Calculations on (Y, P) co-doped monoclinic Hf<sub>0.5</sub>Zr<sub>0.5</sub>O<sub>2</sub> (P21/c) with 6.25% Y and 6.25% P on the cation sites (stress-free, Hf<sub>14</sub>Zr<sub>14</sub>Y<sub>2</sub>P<sub>2</sub>O<sub>64</sub> SQS supercell, one configuration) with r2SCAN+rVV10 yield a monoclinic angle β of 99.9 degrees and a volume per cation site of 35.29 Å3.